The (013) surface plane of Lu₂WO₆ in P2/c, no. 13 was studied in r²SCAN, where its ionization energy equals 6.6 eV. The (311̄) surface plane of La₂YB₃O₉ in C2/c, no. 15 was studied in r²SCAN, where its ionization energy equals 6.0 eV. Within r2SCAN+rVV10, the (100) surface plane of Cu₂HfI₆ in P2₁/c, no. 14 is found to have an ionization energy of 5.6 eV. The (102) surface plane of MgAl₂SiP₄ in I4̄2m, no. 121 was studied in r²SCAN, where its ionization energy equals 5.8 eV. Within r²SCAN, the (001) surface plane of TlMg₅Cd₂InSe₈ in P2/m, no. 10 is found to have an ionization energy of 3.6 eV. Within r²SCAN, the (011̄2) surface plane of TiVO₃ in R3̄, no. 148 is found to have an ionization energy of 3.6 eV. Within r²SCAN, the (111̄) surface plane of GaSbO₄ in P2₁/c, no. 14 is found to have an ionization energy of 8.1 eV. Within r2SCAN+D4, the (0001) surface plane of ZrCl₂ in P6₃/mmc, no. 194 is found to have an ionization energy of 4.2 eV. The (01-1) surface of LiCrF6 in R-3 was studied in r2SCAN+U, where its ionization energy equals 8.9 eV. Within r2SCAN+rVV10, the (102) surface plane of Be₂SiC₂ in P4₂/nmc, no. 137 is found to have an ionization energy of 3.8 eV. Within r²SCAN, the (112) surface plane of DyAlO₃ in Pnma, no. 62 (remark: 4f levels left out) is found to have an ionization energy of 6.7 eV. Within r²SCAN, the (101̄1) surface plane of Na₂RhF₆ in P3̄1m, no. 162 is found to have an ionization energy of 7.8 eV. Within r²SCAN, the (120) surface plane of CdZnSiO₄ in Pnma, no. 62 is found to have an ionization energy of 6.5 eV. Within r2SCAN+U, the (10-2) surface of Mn2CrSbO6 in P21 is found to have an ionization energy of 5.8 eV. The (103) surface plane of Sr₂TeF₂ in I4/mmm, no. 139 was studied in r²SCAN, where its ionization energy equals 3.4 eV. The (101̄0) surface plane of YAl₃C₃ in P6₃/mmc, no. 194 was studied in r²SCAN, where its ionization energy equals 3.9 eV. The (111) surface plane of double perovskite Ba₂ZnUO₆ was studied in r²SCAN, where its ionization energy equals 4.7 eV. The (110) surface plane of Gd₃ScO₆ in Cmc2₁, no. 36 was studied in r²SCAN, where its ionization energy equals 5.3 eV. The (101̄0) surface plane of rocksaline MgMoN₂ was studied in r²SCAN, where its ionization energy equals 3.4 eV. Within r²SCAN, the (201̄) surface plane of Ga₄SnO₈ in C2/m, no. 12 is found to have an ionization energy of 8.1 eV. Within r²SCAN, the (010) surface of NaY2CuSe4 in Cmcm is found to have an ionization energy of 3.7 eV. The (001) surface of Cs2W3O8F4 in C2 was studied in r2SCAN+rVV10, where its ionization energy equals 6.8 eV. The (001) surface plane of BeZnAl₂As₂Te₂ in P4̄2₁m, no. 113 was studied in r²SCAN, where its ionization energy equals 5.6 eV. The (001) surface plane of CsHf₄Ta₂N₉ in P1̄, no. 2 was studied in r²SCAN, where its ionization energy equals 3.2 eV. Within r²SCAN, the (100) surface plane of Zn₂Ga₂S₅ in P2₁, no. 4 is found to have an ionization energy of 6.1 eV. Within r²SCAN, the (110) surface of LaAlN2 in I-42d is found to have an ionization energy of 3.3 eV. The (010) surface of La2W2O9 in Pbcn was studied in r²SCAN, where its ionization energy equals 7.0 eV. The (011) surface plane of Ba₃B₂N₄ in P2₁2₁2₁, no. 19 was studied in r²SCAN, where its ionization energy equals 2.8 eV. The (11-1) surface of Ag3VO4 in C2/c was studied in r²SCAN, where its ionization energy equals 5.8 eV. Within r2SCAN+U+rVV10, the (100) surface plane of CuZr₂O₅ in P2₁/c, no. 14 is found to have an ionization energy of 5.7 eV. Within r²SCAN, the (001) surface plane of alpha-LaB₃O₆ is found to have an ionization energy of 6.5 eV. When SnO (P4/nmm) is measured, the ionisation energy is 4.65 eV (film, p-type, measured in air, photoelectron spectroscopy in air). Within r2SCAN+rVV10, the (010) surface plane of SnO in Cmcm, no. 63 is found to have an ionization energy of 5.1 eV.